We ran PET-OMat-S (machine-learned potential) on TiP-type ZrAs and found that its bulk modulus B0 is 115 GPa.